Simulation summary

formula; space group; system; theory; remark; result
solid Sn(C12H26N2) (C12H26N2 has SMILES CC([N-]C(C)(C)C)C(C)[N-]C(C)(C)C); -; crystal of discrete molecules packed in P21/c, 8 f.u. in the primitive cell; r²SCAN+rVV10//rev-vdW-DF2; the same calculation in rev-vdW-DF2 missed its lab check on differences between like compounds; "magnitude of the static lattice energy (vibrations neglected) 105.0 kJ mol⁻¹; sublimation enthalpy at 298 K, estimated as the static lattice energy magnitude minus 2RT 100.0 kJ mol⁻¹"
substitutional W on the Ta site in amorphous TaC; -; averaged over sites; r2SCAN; "not checked against measurements; a learned potential made the glass"; E_sub (vs. bulk W and bulk Ta) 1.20 eV
monoclinic As2Se3; P21/c; interstitial Mo; r²SCAN+rVV10 with HSE06 band edges; "a lower state may be missing; less sure for a partly filled d or f shell"; "ε(0/+) − E_v 0.88 eV; E_c − ε(0/+) 1.12 eV; ε(-/0) − E_v 1.26 eV; E_c − ε(-/0) 0.74 eV; ε(2-/-) − E_v 1.60 eV; E_c − ε(2-/-) 0.40 eV"
borosilicate glass (Si30B8O72 model, Si:B = 15:4); -; reaction Si-O + HF → Si-F + H-O of one molecule with one Si-O bond, for one 1.62 Å Si–O bond chosen for its low-energy transition state, attacked Si coordinated by 4 O, leaving O by 2 Si, Si–O–Si angle 130°; PBE0-D3(BJ) on r²SCAN+rVV10 geometries; "not checked against measurements; the glass is a bond-switching model"; ΔE(free molecule + empty glass → pre-reaction complex) -0.31 eV
In-Ga-Zn oxide (amorphous, 3:1:1 metal atomic ratio); -; Zn atom (bonded to 4 O at 1.96 to 2.04 Å), quenched structure 4, no defects; r2SCAN; "such values missed their lab check; a learned potential made the glass"; "⁶⁷Zn NQCC (C_Q) 20.6 MHz; η (EFG) 0.44"
monoclinic (P21/c) ZrO2 with La on 6.25% and Ti on 3.12% of cation sites and compensating vacancies on 1.56% of O sites; -; fully relaxed, single Zr29La2TiO63 SQS; HSE06 on r²SCAN+rVV10 geometries; not checked against measurements; computed band gap (counting any defect levels) 4.4 eV
In-Ga-Zn oxide (amorphous, 1:3:2 metal atomic ratio); -; Zn atom (bonded to 4 O at 1.95 to 2.07 Å), quenched structure 2, no defects; HSE06 on r²SCAN geometries; "such values missed their lab check; a learned potential made the glass"; ⁶⁷Zn NQCC (C_Q) 17.2 MHz
Hf0.5Zr0.5O2 (Pca2₁) doped with Ti at 3.12% of the cation sublattice; -; fully relaxed, single Zr16Hf15TiO64 SQS; r2SCAN; not checked against measurements; ⟨ε_∞⟩ 4.94
clean Mo(110); -; "reaction MoO2Cl2 → MoO2Cl* + Cl* at a full inhibitor layer of trichloro(propyl)silane (bound by Si(nPr)Cl3 → SiC3H7* + 3 Cl*; 2.0 per nm²), less one molecule per cell,, in-plane cell area 1.54 nm²"; optB88-vdW//r²SCAN+rVV10; "not checked against measurements; the inhibitors move aside, over an unknown barrier; the reference layer relaxed to a lower form"; ΔE, separated reactants → adsorbed products -3.92 eV
GaN; -; lithium substituting for gallium, charge-state-specific ground-state geometry; DD-r²SCAN; not checked against measurements; "lowest of the three principal elastic dipole components, charge -1, Fermi level pinned to the VBM (positive = lattice dilation) 2.5 eV; middle eigenvalue of the elastic dipole tensor, charge state -1, E_F at the valence band maximum (positive for lattice expansion) 3.7 eV; maximum eigenvalue of the elastic dipole tensor P_ij for q = -1 and E_F = E_VBM (positive = expansive) 3.7 eV"
amorphous InGaZnO4 (cooled at 270 K/ps); -; "Zn atom (bonded to 5 O; 3.17 Å from the defect) at an O vacancy (charge +2; the missing O was bonded to 1 In, 1 Ga and 2 Zn; nearest metals In at 2.4 Å, Zn at 2.4 Å, Ga at 2.6 Å, Zn at 3.0 Å and Zn at 3.2 Å)"; LAK on r²SCAN geometries; "such values missed their lab check; a learned potential made the glass"; ⁶⁷Zn NQCC (C_Q) -24.0 MHz
gaseous Si(CH3)3(OH); -; -; PBE0-D3(BJ); -; "C-H internuclear distance 1.09 Å; shortest Si-C bond length 1.860 Å; max. Si-C bond length 1.87 Å; Si-O internuclear distance 1.66 Å; O-H internuclear distance 0.96 Å"
isolated neutral Rh–In diatomic system; -; lowest-energy electronic solution found, vs. two non-interacting atoms; scalar-relativistic PBE0; not checked against measurements; "E_int at R = 0.8 Å 602.2 eV; E_int at R = 0.9 Å 373.5 eV; E_int at R = 1 Å 240.5 eV; E_int at R = 1.1 Å 156.6 eV; E_int at R = 1.2 Å 102.3 eV; E_int at R = 1.3 Å 66.36 eV"
InP (F-43m) with Ge on 3.7% of the P sites (7.3×10²⁰ cm⁻³); -; periodic array of neutral dopants, at the undoped r2SCAN+rVV10 lattice, no spin-orbit coupling; LAK on r²SCAN geometries; "not checked against measurements; its carriers are neither clearly free nor bound"; "net magnetisation per impurity atom 0.14 μ_B; Ge local moment 0.03 μ_B; magnetization on the sites adjacent to Ge 0.01 μ_B"
ZnO; -; cadmium substituting for zinc, charge 0, atom: Zn with 4 O at 1.97 to 1.99 Å, 5.2 Å from the defect; HSE06 ΔSCF on r²SCAN geometries; such values missed their lab check, which had only other elements; Zn 2p core-level binding energy shift from the defect-free crystal 0.06 eV
clean Pt(111); -; one impact of a neutral 6.8 eV Xe atom, 45° off-normal incidence, aimed along a line 0.89 Å from one top-layer Pt atom and 1.11 Å from another, substrate temperature 0 K, depths relative to the highest substrate atom, negative above it; r²SCAN molecular dynamics; one trajectory, not a mean; "potential energy change ΔV at 1.3 fs along the trajectory -0.06 eV; potential energy change ΔV at 24 fs along the trajectory -0.10 eV; potential energy change ΔV at 44.4 fs along the trajectory -0.12 eV; potential energy change ΔV at 64.8 fs along the trajectory 0.00 eV; potential energy change ΔV at 85.6 fs along the trajectory 0.45 eV; potential energy change ΔV at 107.9 fs along the trajectory 2.23 eV"